Calculated properties

At the r2SCAN+rVV10 level, Li3YBr6 (C2) shows an average Li Bader charge of 0.91 e, an average Y Bader charge of 2.09 e and an average Br Bader charge of -0.80 e.
At the r2SCAN+U+rVV10 level, Ag5CuBr8 (I-4) shows an average Ag Bader charge of 0.57 e, an average Cu Bader charge of 0.71 e and an average Br Bader charge of -0.45 e.
According to DFT (r2SCAN), Na3NpHf2N6 (C2/m) has an average Na Bader charge of 0.85 e, an average Np Bader charge of 2.38 e, an average Hf Bader charge of 2.39 e and an average N Bader charge of -1.62 e.
According to DFT (r2SCAN), Cr3Pd12Cu (P4/mmm) has an average Cr Bader charge of 1.03 e, an average Pd Bader charge of -0.28 e and an average Cu Bader charge of 0.30 e.
At the DFT (r2SCAN) level, Na5Ca2Al(PO4)4 (Cc) shows an average Na Bader charge of 0.90 e, an average Ca Bader charge of 1.66 e, an average Al Bader charge of 2.58 e, an average P Bader charge of 3.87 e and an average O Bader charge of -1.62 e.
According to DFT (r2SCAN), Ca2PuO6 (Pnnm) has an average Ca Bader charge of 1.63 e, an average Pu Bader charge of 2.79 e and an average O Bader charge of -1.01 e.
At the DFT (r2SCAN) level, Ca2Rh4InSn3 (P-4m2) shows an average Ca Bader charge of 1.46 e, an average Rh Bader charge of -0.99 e, an average In Bader charge of 0.37 e and an average Sn Bader charge of 0.23 e.
According to r2SCAN+U, CaMg30TiO32 (P4/mmm) has an average Ca Bader charge of 1.47 e, an average Mg Bader charge of 1.74 e, an average Ti Bader charge of 1.52 e and an average O Bader charge of -1.73 e.
At the DFT (r2SCAN) level, Na2CePaS4 (P2/m) shows an average Na Bader charge of 0.87 e, an average Ce Bader charge of 1.80 e, an average Pa Bader charge of 2.04 e and an average S Bader charge of -1.39 e.
At the r2SCAN+rVV10 level, La2Si2I (Imma) shows an average La Bader charge of 1.41 e, an average Si Bader charge of -1.02 e and an average I Bader charge of -0.77 e.
According to DFT (r2SCAN), NiHf2S4 (Cm) has an average Ni Bader charge of 0.32 e, an average Hf Bader charge of 2.13 e and an average S Bader charge of -1.14 e.
According to r2SCAN+rVV10, Ag2BiSbTe4 (I-4m2) has an average Ag Bader charge of 0.24 e, an average Bi Bader charge of 0.73 e, an average Sb Bader charge of 0.51 e and an average Te Bader charge of -0.43 e.